* cubic Ti₃In [Pm3̄n, No. 223]: r²SCAN room-temperature resistivity 92.9 micro-ohm cm